First-principles data

YAlO3 (Imma), +0.75% uniaxial strain along [001] | GGA-PBE | orientationally averaged effective hole mass (harmonic average) 0.996 m_e | strain energy per atom 0.648 meV/atom | applied uniaxial stress (σ > 0 for tension) 2.677 GPa
CaSeO4 (P6_222) | PW91 | orientationally averaged effective hole mass (harmonic average) 3.572 m_e
corundum-type Mg4Ta2O9 (P-3c1), +1.2% biaxial strain in the (11-20) plane | GGA-PBEsol (remark: doubtful) | orientationally averaged effective hole mass (harmonic average) 1.231 m_e
cristobalite-type BPO4 | GLLB-SC (remark: doubtful) | orientationally averaged effective hole mass (harmonic average) 2.940 m_e
Ruddlesden-Popper ZrSr2O4 (I4/mmm), +2.4% (001) biaxial strain, out-of-plane dimension fixed | revTPSS | orientationally averaged effective hole mass (harmonic average) 1.513 m_e | strain energy per atom 14.75 meV/atom | mean in-plane normal stress in the tension-positive convention 6.192 GPa
ordered MgSn0.25Ge0.25Si0.5N2 (P1), uniaxially strained by +2% along [001] | r²SCAN | orientationally averaged effective hole mass (harmonic average) 1.731 m_e
Al4Cu3LiO8 (C2), biaxially strained by -1.5% in the (010) plane | GGA-PBEsol (remark: doubtful) | orientationally averaged effective hole mass (harmonic average) 5.812 m_e
ordered SnZr0.5Ti0.5O3 (P4mm) | GGA-PBEsol | orientationally averaged effective hole mass (harmonic average) 0.463 m_e
ordered GeS1.5Se0.5, isolated sheet, keeping the Sn2S3Se lattice | GGA-PBEsol | orientationally averaged effective hole mass (harmonic average) 0.507 m_e
In3Se2S (Cm), biaxially strained by -1.5% in the (001) plane | PBE+D3(BJ) | orientationally averaged effective hole mass (harmonic average) 0.211 m_e | strain energy per atom 3.320 meV/atom | mean in-plane normal stress in the tension-positive convention -1.256 GPa
ScCuSiO4 (I2_12_12_1), at 3 GPa | optB88-vdW | orientationally averaged effective hole mass (harmonic average) 3.219 m_e
CdCs2Se2O6 (R-3m) | MS2 (remark: doubtful) | orientationally averaged effective hole mass (harmonic average) 1.997 m_e
Ge2SiN4 (Pm), +2% biaxial strain in the (001) plane | GGA-PBEsol (remark: doubtful) | orientationally averaged effective hole mass (harmonic average) 1.374 m_e | strain energy per atom 10.51 meV/atom
WPb2O5 (C2/m) | GGA-PBEsol | orientationally averaged effective hole mass (harmonic average) 2.001 m_e
AsI3 (R-3), at 1 GPa | LDA | orientationally averaged effective hole mass (harmonic average) 0.726 m_e
Ga2InYO6 (P-3m1), biaxially strained by +3% in the (0001) plane | GGA-PBE | orientationally averaged effective hole mass (harmonic average) 2.039 m_e
PbZrBa2O6 (P4/mmm) | r²SCAN (remark: doubtful) | orientationally averaged effective hole mass (harmonic average) 1.226 m_e
MgZn3O4 (P3m1), +1% biaxial strain in the (11-20) plane | GGA-PBEsol | orientationally averaged effective hole mass (harmonic average) 0.611 m_e | strain energy per atom 1.245 meV/atom | mean in-plane normal stress in the tension-positive convention 1.846 GPa
rhombohedral BaTiO3 (R3m), +1.2% biaxial strain in the (0001) plane | GGA-PBE | orientationally averaged effective hole mass (harmonic average) 1.500 m_e | strain energy per atom 2.907 meV/atom | mean in-plane normal stress in the tension-positive convention 3.172 GPa
rosiaite-type PbSb2O6, biaxially strained by +0.8% in the (10-10) plane | rev-vdW-DF2 | orientationally averaged effective hole mass (harmonic average) 0.705 m_e | strain energy per atom 0.873 meV/atom | mean in-plane normal stress in the tension-positive convention 1.134 GPa
famatinite-type Ga0.75Al0.25As | rev-vdW-DF2 | orientationally averaged effective hole mass (harmonic average) 0.104 m_e
AlIn3Sc2N6 (Amm2), uniaxial strain ∥ [010]: +3%, transverse dimensions constant | GGA-PBEsol | orientationally averaged effective hole mass (harmonic average) 0.839 m_e | strain energy per atom 8.455 meV/atom | applied uniaxial stress (σ > 0 for tension) 7.659 GPa
ZrTi3O8 (P2), +1.6% uniaxial strain along [001] | PBEsol+U | orientationally averaged effective hole mass (harmonic average) 2.029 m_e
NiN6H12O4 (C2/m), +3.6% uniaxial strain along [010] | rev-vdW-DF2 (remark: doubtful) | orientationally averaged effective hole mass (harmonic average) 4.803 m_e
1T-SnSSe, uniaxially strained by +3.6% along [11-20] | PBE+D3(BJ) | orientationally averaged effective hole mass (harmonic average) 0.598 m_e | strain energy per atom 8.940 meV/atom | applied uniaxial stress (σ > 0 for tension) 3.149 GPa
Al3AsSb2 (P3m1), -3% (10-10) biaxial strain, out-of-plane dimension fixed | GGA-PBE | orientationally averaged effective hole mass (harmonic average) 0.213 m_e
SnPbZr2O6 (Pmm2), -0.75% uniaxial strain along [010] | GGA-PBE | orientationally averaged effective hole mass (harmonic average) 0.594 m_e | strain energy per atom 0.385 meV/atom | applied uniaxial stress (σ > 0 for tension) -1.034 GPa
ordered RbSr0.5Ba0.5Br3 (P2_1/c) | GGA-PBE | orientationally averaged effective hole mass (harmonic average) 1.591 m_e
Sc2YLuO6 (P4/mmm), keeping the LuYAl2O6 lattice | AM05 | orientationally averaged effective hole mass (harmonic average) 0.610 m_e
InAsO4 (Cmcm) | LDA | orientationally averaged effective hole mass (harmonic average) 1.610 m_e
HfPbO2S (P4/mmm) | r²SCAN (remark: doubtful) | orientationally averaged effective hole mass (harmonic average) 0.294 m_e
ordered W0.5Mo0.5S2, isolated sheet | r²SCAN | orientationally averaged effective hole mass (harmonic average) 2.426 m_e